Relaxed structures from a DFT study of B on Al's site at the Al core of the perfect 60° dislocation in AlAs (F-43m)

They can include metastable forms and reference structures, such as a clean host or a free molecule. Learned potentials proposed many of the starting structures, and made any amorphous part.

The defect in the dipole's cell (Al287As288B, charge +2, net moment 2 μB), relaxed in r2SCAN:
576
Lattice="18.933 -19.7561 -0.9002 22.6942 19.7561 0.4501 0 0 16.0645" pbc="T T T"
Al 27.126 0.521 -0.268
As 24.889 -0.417 -0.232
As 23.043 -3.692 -0.004
Al 18.341 -2.868 -0.017
Al 25.357 -2.85 -0.001
Al 23.204 -6.157 0.128
As 16.09 -3.737 0.079
As 30.362 -3.421 0.15
As 20.653 -16.872 0.213
Al 23.021 -16.028 0.208
As 23.198 -13.561 0.234
Al 25.554 -12.759 0.248
As 25.62 -10.268 0.221
Al 20.943 -9.447 0.218
As 20.893 -6.982 0.155
As 27.976 -6.906 0.185
Al 16.271 -6.193 0.222
Al 30.313 -5.983 0.246
Al 16.118 -16.062 0.273
As 16.285 -13.606 0.331
Al 18.586 -12.748 0.267
As 18.637 -10.287 0.268
Al 27.961 -9.426 0.261
Al 14.069 -9.524 0.381
As 14.02 -7.093 0.377
Al 11.635 -3.08 0.407
Al 32.883 -2.75 0.443
As 11.175 -0.69 0.353
As 11.776 -10.327 0.514
Al 9.454 -6.402 0.624
As 40.456 -0.435 0.62
As 7.136 -7.074 0.731
As 33.475 -0.342 0.719
Al 35.892 0.435 0.663
As 9.447 -4.007 0.751
As 36.502 2.845 0.789
Al 5.145 -2.852 0.874
Al 34.477 7.013 0.904
Al 8.142 0.363 1.012
Al 32.194 3.915 0.963
As 32.155 6.316 1.008
As 5.732 -0.43 1.061
Al 1.2 0.45 1.056
As 8.847 2.763 1.131
As 29.979 2.917 1.147
Al 29.843 10.265 1.112
As 11.329 6.028 1.25
Al 27.594 7.056 1.19
As 27.546 9.482 1.209
Al 11.347 3.495 1.272
As 25.331 6.19 1.309
Al 13.667 6.952 1.312
As 13.674 9.466 1.251
As 20.683 9.452 1.336
Al 16.024 10.288 1.317
Al 22.99 10.291 1.305
As 23.044 12.749 1.332
As 16.088 12.772 1.317
Al 25.347 13.601 1.288
As 16.259 2.858 1.45
Al 25.466 3.748 1.372
As 18.416 6.163 1.379
Al 20.728 6.992 1.368
Al 18.448 13.574 1.356
As 18.648 16.038 1.416
As 25.525 16.059 1.366
Al 21.022 16.885 1.42
As 23.226 2.861 1.473
Al 18.576 3.701 1.471
As 14.44 -0.502 1.607
As 21.38 -0.431 1.733
Al 16.7 0.414 1.658
Al 23.652 0.428 1.717
As 28.585 -0.169 1.759
B 30.22 1.031 1.902
As 19.527 -3.706 2.012
As 26.684 -3.569 2.043
Al 21.813 -2.87 1.973
As 24.431 -6.939 2.149
Al 14.94 -2.913 2.079
Al 29.048 -2.671 2.108
Al 19.535 -16.031 2.227
Al 22.048 -12.727 2.242
As 22.116 -10.256 2.227
Al 24.447 -9.427 2.219
As 17.427 -7.009 2.229
Al 19.712 -6.165 2.153
Al 26.762 -6.077 2.169
As 17.205 -16.907 2.266
As 19.722 -13.569 2.267
Al 15.178 -12.762 2.35
As 29.123 -10.313 2.284
Al 17.489 -9.465 2.279
As 31.484 -6.882 2.279
As 15.205 -10.32 2.379
Al 12.876 -6.333 2.403
Al 33.864 -6.122 2.418
As 12.777 -3.911 2.374
Al 10.629 -9.559 2.543
As 34.015 -3.641 2.466
Al 36.449 -2.866 2.525
As 10.602 -7.151 2.605
Al 39.358 0.422 2.631
Al 32.278 0.762 2.611
As 36.968 -0.436 2.651
Al 6.038 -6.239 2.76
Al 8.406 -3.146 2.785
Al 35.48 3.758 2.811
As 6.102 -3.798 2.862
As 33.187 3.025 2.948
As 35.575 6.189 2.894
Al 31.035 7.087 3.042
As 8.889 -0.732 3.078
As 2.295 -0.41 3.053
Al 4.669 0.453 3.074
As 5.233 2.879 3.112
Al 7.659 3.642 3.135
As 30.995 9.498 3.098
Al 28.808 3.846 3.154
As 7.782 6.129 3.16
As 28.758 6.264 3.168
Al 10.152 6.921 3.235
Al 12.51 10.345 3.24
Al 26.412 10.3 3.229
As 12.663 2.792 3.335
As 14.89 6.152 3.341
Al 24.178 7.009 3.322
As 17.197 9.457 3.332
As 24.125 9.459 3.305
Al 19.529 10.277 3.345
As 26.433 12.74 3.28
As 26.616 2.915 3.382
Al 15.018 3.678 3.423
As 21.894 6.163 3.379
Al 17.227 6.984 3.376
As 19.594 12.743 3.359
Al 21.923 13.581 3.351
As 22.129 16.04 3.415
Al 24.463 16.914 3.392
Al 13.235 0.398 3.526
As 19.777 2.865 3.5
Al 22.06 3.71 3.466
As 17.9 -0.432 3.707
As 24.9 -0.413 3.741
Al 20.177 0.423 3.704
Al 27.139 0.532 3.701
As 11.16 -0.834 3.879
As 23.045 -3.688 4.007
Al 18.35 -2.867 4.001
Al 25.36 -2.847 4.01
Al 23.205 -6.154 4.141
As 16.104 -3.741 4.099
As 20.654 -16.873 4.225
Al 23.021 -16.028 4.221
As 23.198 -13.561 4.248
As 25.62 -10.269 4.235
Al 20.943 -9.446 4.232
As 20.894 -6.98 4.167
As 27.976 -6.906 4.2
Al 16.274 -6.195 4.239
As 30.363 -3.427 4.179
Al 16.114 -16.062 4.282
As 16.284 -13.606 4.342
Al 25.554 -12.761 4.26
Al 18.585 -12.747 4.28
As 18.636 -10.285 4.281
Al 27.961 -9.427 4.271
Al 30.313 -5.988 4.26
Al 14.074 -9.514 4.403
As 14.021 -7.083 4.405
Al 11.611 -3.183 4.397
As 11.783 -10.313 4.532
Al 32.869 -2.728 4.46
Al 9.446 -6.418 4.637
As 40.458 -0.437 4.62
As 33.352 -0.283 4.611
Al 35.828 0.451 4.628
As 7.128 -7.081 4.745
As 9.408 -4.025 4.762
As 36.496 2.847 4.798
Al 5.154 -2.852 4.901
Al 34.487 7.028 4.924
Al 32.183 3.939 4.983
As 32.169 6.34 5.035
As 5.739 -0.426 5.092
Al 1.2 0.449 5.061
Al 8.144 0.386 5.113
Al 29.84 10.26 5.126
As 8.85 2.777 5.152
As 29.93 3.105 5.151
Al 27.592 7.056 5.193
As 27.543 9.482 5.217
Al 11.355 3.51 5.311
As 11.329 6.037 5.268
As 25.332 6.186 5.323
Al 13.669 6.954 5.33
As 13.675 9.467 5.267
Al 16.024 10.289 5.332
Al 22.991 10.291 5.322
As 23.046 12.749 5.349
As 16.089 12.773 5.328
Al 25.35 13.601 5.305
Al 25.469 3.744 5.396
As 18.416 6.161 5.395
Al 20.728 6.99 5.384
As 20.684 9.451 5.352
Al 18.45 13.574 5.369
As 18.649 16.037 5.424
As 25.531 16.06 5.386
Al 21.023 16.883 5.429
As 16.258 2.856 5.466
As 23.227 2.86 5.484
Al 18.576 3.698 5.486
As 14.402 -0.506 5.607
As 21.389 -0.43 5.738
Al 16.673 0.408 5.665
Al 23.663 0.428 5.713
As 28.273 -0.369 5.772
As 19.531 -3.705 6.029
Al 21.816 -2.87 5.988
As 26.629 -3.65 6.064
Al 14.927 -2.916 6.079
Al 28.975 -2.765 6.12
Al 19.534 -16.035 6.239
As 22.106 -10.268 6.242
Al 24.435 -9.448 6.234
As 17.431 -7.006 6.247
As 24.406 -6.97 6.165
Al 19.716 -6.164 6.169
Al 26.734 -6.13 6.189
Al 30.225 0.938 6.165
As 17.203 -16.907 6.275
As 19.718 -13.574 6.28
Al 22.044 -12.736 6.256
As 29.123 -10.309 6.299
Al 17.496 -9.462 6.295
As 31.485 -6.88 6.295
Al 15.193 -12.756 6.366
As 15.214 -10.317 6.394
Al 12.867 -6.304 6.424
Al 33.866 -6.118 6.425
As 12.752 -3.873 6.407
As 34.028 -3.633 6.462
Al 36.46 -2.86 6.533
Al 10.631 -9.55 6.561
As 10.601 -7.141 6.622
As 36.959 -0.427 6.611
Al 39.356 0.423 6.622
Al 6.048 -6.229 6.777
Al 8.442 -3.113 6.816
Al 32.646 0.693 6.798
Al 35.515 3.778 6.832
As 6.134 -3.786 6.883
As 35.592 6.205 6.912
As 33.225 3.059 6.962
As 9.082 -0.742 7.084
As 2.283 -0.41 7.063
Al 4.65 0.456 7.091
As 5.232 2.88 7.126
Al 31.031 7.101 7.062
As 30.997 9.51 7.117
Al 7.658 3.651 7.157
Al 28.774 3.92 7.155
As 7.781 6.135 7.176
As 28.736 6.324 7.202
Al 26.415 10.303 7.243
As 12.671 2.757 7.346
Al 10.152 6.926 7.254
Al 24.181 7.01 7.337
As 17.196 9.455 7.347
As 24.128 9.46 7.322
Al 12.511 10.347 7.257
As 26.441 12.746 7.296
As 26.611 2.903 7.405
Al 15.01 3.669 7.438
As 14.89 6.146 7.358
As 21.896 6.162 7.394
Al 17.226 6.981 7.392
Al 19.529 10.277 7.361
As 19.593 12.742 7.374
Al 21.922 13.581 7.366
As 22.124 16.04 7.428
Al 24.457 16.911 7.406
As 19.776 2.864 7.515
Al 22.06 3.707 7.482
Al 13.194 0.323 7.555
As 17.894 -0.432 7.712
Al 20.176 0.421 7.71
Al 27.041 0.487 7.725
As 24.818 -0.435 7.778
As 23.028 -3.704 8.027
Al 18.343 -2.867 8.013
Al 25.339 -2.866 8.029
As 16.092 -3.734 8.11
As 20.653 -16.873 8.239
Al 23.02 -16.029 8.236
Al 20.941 -9.452 8.249
As 20.886 -6.988 8.185
As 27.974 -6.916 8.218
Al 23.196 -6.168 8.16
As 30.362 -3.426 8.191
Al 16.132 -16.059 8.302
As 23.197 -13.563 8.264
Al 25.553 -12.763 8.278
Al 18.59 -12.748 8.297
As 18.636 -10.288 8.299
As 25.618 -10.274 8.252
Al 27.961 -9.433 8.291
Al 16.274 -6.189 8.253
Al 30.313 -5.99 8.278
As 16.291 -13.604 8.362
Al 14.077 -9.516 8.414
As 14.024 -7.086 8.409
Al 11.636 -3.079 8.44
As 11.176 -0.688 8.387
As 11.784 -10.311 8.547
Al 32.906 -2.768 8.477
As 40.453 -0.432 8.624
Al 9.455 -6.399 8.657
As 33.601 -0.379 8.734
Al 35.977 0.429 8.673
As 7.136 -7.068 8.765
As 9.448 -4.005 8.784
As 36.522 2.85 8.819
Al 5.145 -2.852 8.907
Al 34.489 7.031 8.939
Al 8.14 0.363 9.044
Al 32.187 3.943 8.994
As 32.17 6.343 9.046
As 5.729 -0.43 9.093
Al 1.199 0.449 9.075
As 29.92 3.127 9.131
Al 29.842 10.272 9.145
As 8.846 2.763 9.163
Al 27.578 7.083 9.227
As 27.54 9.504 9.244
Al 11.347 3.495 9.304
As 11.328 6.028 9.281
As 25.327 6.186 9.343
Al 13.667 6.952 9.343
As 13.674 9.466 9.283
Al 16.024 10.289 9.345
Al 22.993 10.291 9.338
As 16.088 12.775 9.34
Al 25.35 13.596 9.322
Al 25.461 3.741 9.406
As 18.419 6.163 9.412
Al 20.732 6.991 9.401
As 20.685 9.452 9.368
As 23.044 12.75 9.365
Al 18.449 13.576 9.382
As 18.651 16.042 9.436
As 25.526 16.056 9.399
Al 21.025 16.887 9.445
As 16.261 2.858 9.482
As 23.218 2.86 9.505
Al 18.578 3.7 9.503
As 14.444 -0.5 9.64
Al 16.706 0.415 9.69
Al 23.624 0.424 9.747
As 21.358 -0.437 9.764
As 28.265 -0.37 9.772
As 19.521 -3.71 10.044
Al 21.805 -2.875 10.005
Al 30.269 0.904 9.986
As 26.624 -3.654 10.079
Al 14.942 -2.911 10.112
Al 28.969 -2.765 10.129
As 24.404 -6.974 10.182
Al 19.71 -6.168 10.186
Al 26.732 -6.133 10.205
As 17.218 -16.906 10.297
Al 19.542 -16.033 10.258
As 19.722 -13.573 10.299
Al 22.046 -12.736 10.274
As 22.106 -10.269 10.259
As 29.122 -10.317 10.316
Al 17.493 -9.463 10.311
Al 24.435 -9.451 10.251
As 17.426 -7.008 10.262
As 31.483 -6.887 10.312
Al 15.193 -12.754 10.382
As 15.21 -10.314 10.412
Al 12.878 -6.331 10.436
Al 33.868 -6.138 10.448
As 12.778 -3.909 10.407
As 34.037 -3.661 10.492
Al 10.63 -9.554 10.576
As 10.604 -7.146 10.638
Al 36.471 -2.869 10.554
As 37.036 -0.447 10.669
Al 39.4 0.42 10.656
Al 6.038 -6.238 10.794
Al 8.406 -3.145 10.819
Al 32.664 0.685 10.769
Al 35.517 3.775 10.845
As 6.101 -3.797 10.896
As 35.593 6.203 10.926
As 33.225 3.056 10.971
As 8.889 -0.732 11.111
As 2.285 -0.407 11.082
Al 4.663 0.453 11.105
As 5.23 2.878 11.143
Al 31.031 7.098 11.075
As 30.996 9.507 11.132
Al 7.657 3.641 11.166
Al 28.772 3.908 11.166
As 7.781 6.127 11.192
As 28.738 6.314 11.215
Al 10.151 6.918 11.267
As 24.125 9.459 11.341
Al 12.509 10.341 11.273
Al 26.413 10.297 11.275
As 26.433 12.739 11.319
As 12.663 2.792 11.367
As 26.607 2.902 11.415
As 14.89 6.152 11.373
As 21.895 6.162 11.414
Al 17.228 6.985 11.407
Al 24.179 7.01 11.357
As 17.196 9.459 11.362
Al 19.528 10.28 11.376
As 19.592 12.747 11.389
Al 21.922 13.585 11.382
As 22.126 16.046 11.446
Al 24.462 16.914 11.423
As 19.776 2.865 11.535
Al 15.019 3.678 11.456
Al 22.06 3.708 11.503
Al 13.236 0.397 11.558
As 17.901 -0.433 11.745
Al 20.179 0.422 11.745
Al 27.051 0.491 11.738
As 24.826 -0.434 11.792
As 11.16 -0.834 11.913
As 23.026 -3.704 12.042
Al 18.35 -2.868 12.035
Al 25.337 -2.866 12.045
As 16.103 -3.742 12.133
As 20.885 -6.988 12.201
As 27.975 -6.917 12.234
Al 23.195 -6.168 12.175
As 30.361 -3.425 12.202
As 20.655 -16.872 12.261
Al 16.133 -16.06 12.318
Al 23.021 -16.03 12.255
As 23.197 -13.563 12.282
Al 25.554 -12.764 12.294
Al 18.59 -12.748 12.314
As 18.635 -10.288 12.315
As 25.619 -10.275 12.268
Al 20.94 -9.452 12.265
Al 27.961 -9.434 12.306
Al 16.275 -6.196 12.273
Al 30.313 -5.99 12.293
As 16.29 -13.605 12.377
Al 14.075 -9.514 12.436
As 14.021 -7.083 12.438
Al 11.611 -3.182 12.43
Al 32.906 -2.768 12.492
As 11.783 -10.313 12.564
Al 9.446 -6.418 12.671
As 33.596 -0.377 12.727
As 40.462 -0.435 12.667
Al 35.976 0.427 12.686
As 7.127 -7.081 12.78
As 9.408 -4.025 12.795
As 36.522 2.847 12.833
Al 5.152 -2.852 12.935
Al 32.186 3.936 13.006
Al 34.489 7.028 12.953
As 5.734 -0.425 13.124
Al 1.202 0.45 13.1
Al 8.14 0.386 13.145
As 29.921 3.114 13.139
As 32.171 6.337 13.058
As 8.848 2.776 13.185
Al 29.838 10.26 13.162
Al 11.354 3.51 13.343
As 11.327 6.036 13.301
Al 27.596 7.043 13.26
As 13.674 9.466 13.3
As 27.545 9.472 13.268
Al 25.349 13.603 13.341
Al 25.467 3.744 13.419
As 18.415 6.162 13.428
As 25.331 6.185 13.361
Al 13.668 6.953 13.363
Al 20.728 6.992 13.417
As 20.682 9.453 13.384
Al 16.024 10.286 13.365
Al 22.99 10.293 13.355
As 16.09 12.769 13.364
As 23.043 12.752 13.382
Al 18.449 13.573 13.403
As 25.528 16.062 13.42
As 16.258 2.855 13.499
As 23.227 2.859 13.524
Al 18.575 3.699 13.52
As 18.652 16.038 13.462
Al 21.025 16.886 13.465
As 14.402 -0.508 13.641
Al 16.673 0.407 13.7
As 21.389 -0.431 13.791
As 28.26 -0.371 13.792
Al 23.662 0.428 13.778
Al 21.815 -2.872 14.026
Al 30.275 0.885 13.971
As 19.529 -3.707 14.065
As 26.625 -3.653 14.092
Al 14.927 -2.918 14.112
Al 28.97 -2.764 14.142
As 24.404 -6.972 14.198
Al 19.714 -6.165 14.204
Al 26.732 -6.131 14.218
As 17.207 -16.907 14.318
Al 19.536 -16.035 14.277
As 19.719 -13.574 14.316
Al 22.045 -12.736 14.291
As 22.106 -10.268 14.276
As 29.122 -10.31 14.335
Al 17.494 -9.464 14.329
Al 24.435 -9.449 14.267
As 17.43 -7.008 14.281
As 31.484 -6.881 14.329
Al 15.191 -12.759 14.398
As 15.212 -10.32 14.427
As 12.752 -3.877 14.44
Al 12.865 -6.307 14.457
Al 33.867 -6.13 14.468
As 34.031 -3.65 14.516
Al 10.628 -9.557 14.593
Al 36.463 -2.865 14.575
As 10.6 -7.147 14.655
As 36.988 -0.437 14.713
Al 39.373 0.421 14.686
Al 6.047 -6.229 14.811
Al 8.441 -3.113 14.849
Al 32.651 0.673 14.758
As 6.133 -3.786 14.915
Al 35.512 3.771 14.858
As 35.59 6.199 14.941
As 33.223 3.044 14.98
As 9.081 -0.742 15.116
As 2.281 -0.408 15.103
Al 4.649 0.457 15.126
Al 31.031 7.089 15.087
As 30.994 9.499 15.148
As 5.231 2.881 15.161
Al 7.658 3.651 15.191
Al 28.806 3.822 15.222
As 7.781 6.135 15.211
As 28.761 6.246 15.252
Al 10.151 6.926 15.289
Al 12.51 10.346 15.29
Al 26.415 10.302 15.284
As 26.44 12.745 15.331
As 12.669 2.756 15.378
As 26.607 2.907 15.435
As 14.889 6.145 15.39
As 21.894 6.163 15.428
Al 17.225 6.982 15.424
Al 24.178 7.011 15.371
As 17.195 9.455 15.381
As 24.127 9.461 15.355
Al 19.527 10.277 15.393
As 19.591 12.743 15.408
Al 21.919 13.582 15.4
Al 24.455 16.915 15.44
Al 15.009 3.668 15.471
Al 22.061 3.709 15.517
As 22.122 16.042 15.465
Al 13.192 0.322 15.587
As 19.776 2.865 15.55
As 17.892 -0.433 15.749
Al 20.174 0.421 15.753
